compound  space group  case  method  remark  result
bare Cu(110)  -  band of the antisymmetric deformation of CH3 bonded to N (4 modes per cell) at the reacting site after the step SiMe3(NMe2) → SiMe3* + NMe2*, 1.1 nm² cell  r2SCAN+rVV10  not checked against measurements; the product may have lower forms  integrated IR absorption intensity per cell, polarised along the surface normal 2.3 km/mol
single Li adatom on free-standing pristine monolayer 1H-WSe$_2$ under 2% biaxial tensile strain  -  -  RPBE on r2SCAN+rVV10 geometries  not checked against measurements  penetration barrier through the sheet from the landing site 2.66 eV
Ru(CH2CHCHCH2)(PhEt) adsorbed on Ru(0001) precovered with 3.8 NH per nm²  -  1.59 nm² cell, PhEt: ethylbenzene  rev-vdW-DF2  a bond is so stretched that an adsorbate may be little more than its pieces  net charge of the adsorbed species by Bader analysis -0.51 e; change in surface work function after adsorption -0.65 eV
monoclinic ZrO$_2$  No. 14  osmium-on-zirconium substitution, charge +3, spin 1/2, about C1 symmetry, nucleus: O with 1 Os at 1.94 Å and 3 Zr at 2.28 to 2.49 Å, 1.94 Å from the atom with the most spin  r2SCAN on HSE06 geometries  -  e²qQ/h for ¹⁷O -6.32 MHz; atomic spin population (Voronoi partitioning) 0.085 electrons
magnesium and zirconium co-doped zinc blende AlN, 12.5 at.% Mg and 12.5 at.% Zr on the cation sublattice  -  zero pressure, one Al$_{36}$Mg$_6$Zr$_6$N$_{48}$ SQS  LDA  not checked against measurements  relative energy (wurtzite phase = 0) 39.9 meV per formula unit
rhombohedral perovskite LaAlO$_3$  -  cobalt-on-aluminum substitution  r2SCAN with HSE06 band edges  not converged with the cell's size; less sure for a partly filled d or f shell; r2SCAN misplaces the host's 4f levels; the host's gap may be too narrow; this method missed its lab check  (2+/+) thermodynamic transition level above the valence band edge 0.62 eV; (2+/+) thermodynamic transition level below the conduction band edge 4.70 eV
exchange reaction ScCl$_3$(g) + BBr$_3$(g) → ScBrCl$_2$(g) + BBr$_2$Cl(g)  -  -  collision theory for hard spheres 5 Å across  not checked against measurements; no saddle was found, and the real rate may be far lower  log10 of an upper bound on the high-pressure-limit rate coefficient in cm³ molecule⁻¹ s⁻¹ at 100 °C -9.6; log10 of an upper bound on the high-pressure-limit rate coefficient in cm³ molecule⁻¹ s⁻¹ at 200 °C -9.6; log10 of an upper bound on the high-pressure-limit rate coefficient in cm³ molecule⁻¹ s⁻¹ at 300 °C -9.6; log10 of an upper bound on the high-pressure-limit rate coefficient in cm³ molecule⁻¹ s⁻¹ at 400 °C -9.5
amorphous phase of In-Ga-Zn-O with 3:2:1 cation stoichiometry  -  O atom (bonded to 3 In and 1 Zn; 3.16 Å from the defect) at interstitial H (charge -1; as H on metal; nearest metals In at 1.8 Å, Zn at 2.1 Å, Ga at 2.7 Å, Zn at 3.1 Å and Ga at 3.5 Å)  r2SCAN  such values missed their lab check; a learned potential made the glass; usually not the lowest form at this charge  oxygen-17 quadrupolar coupling C_Q 2.31 MHz; quadrupolar asymmetry 0.67
Co(acac)2 adsorbed on Si-terminated CoSi2(111) precovered with 8.1 H per nm²  -  1.49 nm² cell, acac: acetylacetonate  r2SCAN+rVV10//rev-vdW-DF2  the same calculation in rev-vdW-DF2 missed its lab check on clean surfaces; the layer has a lower arrangement that the search missed; may be bound too weakly, as this method favours another spin  adsorption energy (negative values indicate binding) -1.77 eV
HN(CH3)2 adsorbed on Al/Cu-terminated θ-CuAl2(101)  -  -  rev-vdW-DF2  -  shortest N–Al bond length between adsorbate and surface 2.07 Å; longest carbon-nitrogen bond length in the adsorbate 1.49 Å
alpha-quartz SiO2  P3221  Zr on Si's site next to Zr on Si's site, in its lowest form at each charge  r2SCAN  the pair may not be bound; depends on the cell's size; not checked against measurements  pressure coefficient of ε(+1/0) − E$_V$ 129 meV/GPa; pressure coefficient of the depth of the (+1/0) charge transition level below the conduction band edge -36 meV/GPa
amorphous phase of In-Ga-Zn-O with 2:1:3 cation stoichiometry  -  O atom (of a hydroxyl; neighbours Zn at 1.93 Å (which has 5 O), In at 2.10 Å (6 O); H at 0.973 Å; 0.97 Å from the defect) at interstitial H (charge +1; as a hydroxyl; nearest metals Zn at 2.6 Å, Ga at 2.8 Å, In at 2.8 Å, In at 2.8 Å and Ga at 2.9 Å)  LAK ΔSCF on r2SCAN geometries  a learned potential made the glass; includes a lasting rearrangement of the glass; without the cell's charged background, about 0.2 eV higher per unit of positive charge  core-electron binding energy shift ΔCEBE of O 1s from the O mean in the defect-free film 0.66 eV
amorphous phase of In-Ga-Zn-O with 5:1:6 cation stoichiometry  -  O atom (bonded to 2 In and 2 Zn; 3.01 Å from the defect) at interstitial H (charge -1; as a hydroxyl; nearest metals Zn at 2.2 Å, Zn at 2.4 Å, In at 2.5 Å, Zn at 2.7 Å and In at 2.7 Å)  HSE06 on r2SCAN geometries  such values missed their lab check; a learned potential made the glass; it may ionize in a larger cell; metals trap two of the electrons, and in HSE06 such forms are almost never as stable as charge +1; the sign means little, as η is near 1  oxygen-17 quadrupolar coupling C_Q -1.50 MHz
CaF$_2$  No. 225  lanthanum-on-calcium substitution adjacent to a lanthanum-on-calcium substitution, lowest-energy configuration for each charge state  HSE06  the spin is unsure; the supercell may bias an open shell's anisotropy; not checked against measurements  thermodynamic transition level ε(+1/0) relative to the valence band maximum at a hydrostatic volumetric strain of -1.5% 7.981 eV; thermodynamic transition level ε(+1/0) relative to the valence band maximum at a hydrostatic volumetric strain of +1.5% 7.943 eV; E$_v$-referenced +1/0 charge-state transition energy at -2% biaxial strain in the (001) plane, most favourable orientation 7.832 eV; E$_v$-referenced +1/0 charge-state transition energy at +2% biaxial strain in the (001) plane, most favourable orientation 7.757 eV; CTL (+1/0) from the valence band edge at -1% strain, [110] uniaxial loading, most favourable orientation 7.929 eV; CTL (+1/0) from the valence band edge at +1% strain, [110] uniaxial loading, most favourable orientation 7.939 eV
reaction Ni(EtCp)* → Ni* + (EtCp)* on Al-terminated Ni2Al3(10-11)  -  -  harmonic transition-state theory on RPBE//rev-vdW-DF2  the surface itself rearranges; DFT didn't follow the whole path  log10(k$_f$/s⁻¹) at 200 °C -8.2; log10(k$_f$/s⁻¹) at 300 °C -4.7; log10(k$_f$/s⁻¹) at 400 °C -2.2
AlEt3 adsorbed on Si(100)-(2×1), with one F on each dimer atom  -  molecular adsorption, coverage 0.85 nm⁻²  ωB97M-V//r2SCAN+rVV10  not checked against measurements; counts from the monomer, though the vapour can be largely dimers; at best metastable, as a reacted form is lower in r2SCAN+rVV10  E$_{ads}$ (negative for stable adsorption) -0.78 eV